Calculated properties

r²SCAN+rVV10 gives the SnPb4S3Te2 (0 1 0) surface (I4mm, #107) (d_slab = 9.3 Å) an electron affinity of 3.59 eV.